First-principles data

LDA predicts that a nanosheet of monoclinic SbNbSe4 (C2/m) (thickness of 2 layers) (remark: doubtful: the cells may differ in a second way, such as a distortion that only some of them made, so their differences needn't come from the stated change) has a DOS near EF (about ±0.2 eV) of 0.182 states/eV per atom.

PBEsol predicts that N(C) in orthorhombic V3SiC (Cmcm) (1 in every 6 substituted) has a substitutional energy of -1.48 eV.

PBEsol gives the (11-20) surface of Pd2NiSn4 (R-3m) (10.5 Å film) a DOS near EF (about ±0.2 eV) of 0.517 states/eV per atom.

MACE-MPA-0 (machine-learned potential) predicts that the (110) surface of BaVS3 (C2221) (11.4 Å film) has a γ_surf of 0.27 J m-2.

MGGAC predicts that a (0001) film of NbAu4 (about 12 Å thick ({111} on the underlying cubic axes), with Hg for the outermost Au) has a work function of 4.30 eV.

r2SCAN predicts that I(S) (next to 4 Cd) in rhombohedral ordered Cd0.75Hg0.25S0.5Te0.5 (R3m) (1 in every 8 substituted) has a calculated energy separation between the highest filled and lowest empty states of 0.000 eV.

PBEsol predicts that a (100) film of CaY2Zn2 (about 12 Å thick (on the ordered crystal's own axes), with Er for the outermost Y) has a calculated electronic band gap of 0.00 eV.

PBEsol gives tetragonal Cu2Ni2Co (I4mm) a DOS near EF (about ±0.4 eV) of 1.064 states/eV per atom, a spin polarisation of the electronic states near the Fermi level of -48.16 % and a largest local magnetic moment (spin contribution) of 1.649 μB.

PBEsol predicts that B(i)^0 in orthorhombic Ga2Ni2Ba (Cmcm) (30-site supercell) has a DOS near EF (about ±0.4 eV) of 0.612 states/eV per atom.

HISS gives the (010) surface of TiWO5 (Cm) (7.6 Å film) a calculated electronic band gap of 4.45 eV.

r2SCAN gives a tetragonal Ga2Nb2Hf(100) slab (P4/mbm) (d_slab = 17.5 Å) a work function of 3.95 eV.

r2SCAN gives a tetragonal Sn2Pb3S3Se2(110) slab (I4mm) (d_slab = 5.9 Å) a CBM depth below vacuum of 2.78 eV.

r2SCAN gives Y4Sb2PBi (P4/mmm) an average volume per atom of 28.7 A^3/atom.

r2SCAN gives Ti(Mn) in tetragonal Ir3MnLa2P4 (P-4m2) (1 in every 4 substituted) (remark: doubtful: the result may have an error that comes from the set-up or the analysis) an average nearest-neighbor distance at the 4-coordinate dopant site of 2.492 Å.

r2SCAN+SOC predicts that Cd(Mg) (10-fold site) in tetragonal Al4Mg8Ba (I4/mmm) (1 in every 32 substituted) (remark: doubtful: it includes the strain energy of another functional's geometry) has a substitutional energy of -0.15 eV.

PBEsol+DMFT predicts that Ti(V) in kagome-staircase nickel orthovanadate (1 in every 4 substituted) has a largest long-lived d-shell local moment in the paramagnetic state of 1.816 μB and a maximum instantaneous local moment of a d shell of 1.873 μB.